Calculations on the reaction [CH3O3S]* + Hf(NMe2)4 → NMe2* + [CH3O3S]Hf(NMe2)3* (Hf(NMe2)4 = tetrakis(dimethylamido)hafnium) at a full inhibitor layer of methanesulfonic acid (bound by MeSO3H → CH3SO3* + ½ H2; 5.7 per nm²), less one molecule per cell, on bare Ru(0001) (1.57 nm² cell) with r2SCAN+rVV10 yield a Bader charge of the reacting Ru atom at the transition state of 0.11 e, a Bader charge of the reacting O atom at the transition state of -1.43 e, a Bader charge of the reacting Hf atom at the transition state of 2.58 e and a Bader charge of the reacting N atom at the transition state of -1.10 e.